Crystal & Symmetry & Case & Theory & Remark & Result \\
\hline
CuAu-type As$_{2}$GaIn & - & - & HSEsol & - & electronic contribution to the dielectric constant 11.52; frequency of the softest optical mode at the Brillouin-zone center 66 1/cm; highest zone-centre phonon wavenumber with the longitudinal-optical (LO) correction 272 1/cm \\
Co$_{2}$La$_{3}$Sn$_{6}$Tl & Cmmm & - & r2SCAN+rVV10 & - & ΔE$_{f}$ -0.57 eV atom⁻¹ \\
HfO$_{4}$Sn & Cmmm & - & DD-RSH-CAM with spin-orbit coupling & - & calculated energy band gap 5.46 eV \\
AuO$_{6}$Sm$_{3}$ & P$\bar{1}$ & - & HSE06 & 4f moments left out & net magnetic moment μ 0.00 μ_B/atom \\
digenite (Cu$_{9}$S$_{5}$) & - & - & r2SCAN & - & ΔE$_{f}$ -0.17 eV atom⁻¹ \\
Al$_{3}$Ba$_{2}$Ge & Pmm2 & - & r2SCAN, with independent particles & - & k$_{film}$(365 nm) 2.35; refractive index n of the film at 365 nm 2.42 \\
CdSe$_{2}$Zn & P$\bar{4}$m2 & temperature: 300, grain: 20, mass of: Se, mass: 32.1 & Boltzmann equation in r2SCAN, with Se's mass set to 32.1 & - & κ$_{l}$,avg (300 K, BTE, r2SCAN, mass of one element modified) 10.63 W m⁻¹ K⁻¹; lattice thermal conductivity along the most conductive direction at 300 K (BTE, r2SCAN, atomic mass of one element changed) 11.01 W m⁻¹ K⁻¹; r2SCAN BTE phonon thermal conductivity κ$_{ph}$ in the direction of poorest heat conduction at 300 K, with one element assigned a different mass 9.88 W m⁻¹ K⁻¹; lattice thermal conductivity anisotropy κ$_{max}$/κ$_{min}$ at 300 K with one element's mass changed (BTE, r2SCAN) 1.11; isotopically pure average lattice thermal conductivity at 300 K (r2SCAN, BTE, one element's mass changed) 11.29 W m⁻¹ K⁻¹; mean relative phonon linewidth at 300 K (BTE, r2SCAN, one element's mass changed) 0.91 % \\
pyrite-type MgSe$_{2}$ & - & - & AMSET without the carriers' screening of phonons (r2SCAN's bands fitted to HSE06's, with spin-orbit coupling) & - & μ$_{h}$ (AMSET, 600 K) 12 cm2/V·s; maximum p-type power factor at 600 K from AMSET 19.9 μW/(cm K²); AMSET-predicted Seebeck coefficient α at n$_{h}$ = 10¹⁹ cm⁻³ and T = 600 K 500 uV/K; figure of merit zT at 600 K and optimal hole doping, using an assumed value of κ$_{l}$ 0.79; hole mobility μ$_{h}$ at 600 K along the second-highest-mobility axis (AMSET) 12 cm2/V·s; intrinsic hole–polar-phonon scattering rate at 600 K 168.2 per ps \\